First-principles data

compound & space group & case & theory & remark & result \\
\hline
AlGaLaPd & R3m, #160 & - & PBEsol & - & near-Fermi-level density of states (DOS, window half-width ≈ 0.4 eV) 0.694 states/eV per atom \\
CN2VW2 & P-6m2, #187 & - & PBEsol & - & elastic stiffness constant C33 911.5 GPa; elastic stiffness constant C44 235.3 GPa; isotropic Poisson ratio (VRH) 0.219; longitudinal sound speed in the polycrystalline material 7.508 km/s; polycrystalline transverse sound velocity 4.501 km/s; Debye temperature ΘD from the average sound velocity 697.3 K \\
Co3Cu2 & R-3m, #166 & (10-11)-oriented surface, slab thickness = 4.3 Å & PBEsol & - & magnetic moment per atom 1.0 μB/atom \\
O7Ti2V2 & C2/m, #12 & (010)-oriented surface, slab thickness = 8.6 Å & r2SCAN+D3(BJ)-ATM & doubtful: it includes the strain energy of another functional's geometry & surface energy per unit area 1.3 J/m² \\
Sn2V & I4/mcm, #140 & (101)-oriented surface, slab thickness = 4.1 Å & HSEsol & doubtful & workfunction 4.2 eV \\
Al2GaIn3Sb6 & P2, #3 & germanium incorporated on the indium sublattice (site 1 of 2), substitution level 1/6 & HSE06 & - & calculated occupied-unoccupied gap 0.000 eV \\
Y2NiF8 & C2/m & - & HSE06 & - & calculated widest band gap in the vicinity of the Fermi level 6.249 eV; calculated occupied-unoccupied gap 6.249 eV; maximum local spin moment 1.793 μ_B \\
hcp Fe & P63/mmc & As substituting for Fe, 1 in 36 & r2SCAN & - & lattice parameter a 2.536 Å; c-axis length 4.393 Å; average nearest-neighbor distance at the 12-coordinate dopant site 2.604 Å; volumetric strain based on volume per atom 24.03 % \\
HfN6NbZr4 & P3m1, #156 & phosphorus incorporated on the nitrogen sublattice (site 6 of 6), substitution level 1/18 & TM & doubtful: it includes the strain energy of another functional's geometry & substitution energy 2.5 eV \\
GaIr7 & Fm-3m, #225 & zinc incorporated on the gallium sublattice, substitution level 1/4 & PBEsol & - & near-Fermi-level density of states (DOS, window half-width ≈ 0.4 eV) 0.828 states/eV per atom \\
Si3Ti5 & P63/mcm, #193 & gold incorporated on the titanium sublattice (15-fold site), substitution level 1/20 & r2SCAN & - & substitution energy 1.5 eV \\
AgAs5Ba8 & I-4, #82 & neutral silver on the arsenic site (site 2 of 2), 28 atoms per supercell, pure elements as reference & PBEsol & - & formation enthalpy 2.8 eV \\
AlGa4Mn & I4/mcm, #140 & neutral interstitial oxygen, 24 atoms per supercell & r2SCAN & doubtful & net spin magnetic moment per cell 7.225 μ_B \\
NbOZr3 & R-3m, #166 & nitrogen incorporated on the oxygen sublattice, substitution level 1/7 & SevenNet-l3i5 (machine-learned potential) & - & substitution energy 2.2 eV \\
CdO & - & slab cut parallel to the (101) plane, t ≈ 10 Å, outermost Cd atoms replaced with Zn & HISS & - & ionization potential (IP) 7.1 eV \\
B4LaPrRh6 & P6/mmm, #191 & - & SevenNet-l3i5 (machine-learned potential) & - & volume 14 Å3/atom \\
AgHf3Mn2 & P4/mmm, #123 & (110)-oriented surface, slab thickness = 8.8 Å & PBEsol & - & magnetic moment per atom 0.3 μB/atom \\
BN2Sc & C2/m, #12 & (001)-oriented surface, slab thickness = 14.6 Å & r2SCAN & - & ionization potential (IP) 4.2 eV \\
Cs3RhF6 & R-3 & Rb substituting for Cs (site 1 of 2), 1 in 9 & PBEsol & - & lattice parameter a 6.704 Å; c-axis length 15.68 Å; average nearest-neighbor distance at the 6-coordinate dopant site 2.681 Å; volumetric strain based on volume per atom -2.165 % \\
S2Sb & - & tellurium incorporated on the sulfur sublattice (next to 1 Sb) in a sheet, substitution level 1/20 & HSE06 & doubtful: the cells may differ in a second way, such as a distortion that only some of them made, so their differences needn't come from the stated change & substitution energy 0.3 eV \\
Cl6HfRb2 & R-3, #148 & (0001)-oriented surface, slab thickness = 11.6 Å & N12-SX & - & ionization potential (IP) 7.8 eV \\
As2CaCu2Sr & P-3m1, #164 & tellurium incorporated on the arsenic sublattice, substitution level 1/8 & AM05 & - & calculated occupied-unoccupied gap 0.000 eV \\
Ba2InO6Re & Fm-3m, #225 & zinc incorporated on the indium sublattice, substitution level 1/4 & HSE06 & - & net spin magnetic moment per cell 7 μ_B; maximum local spin moment 1.586 μ_B \\
GeRh2SiSr & I4mm, #107 & neutral germanium-site vacancy, 25 atoms per supercell, pure elements as reference & HSE06 & doubtful: it includes the strain energy of another functional's geometry & formation enthalpy 2.8 eV \\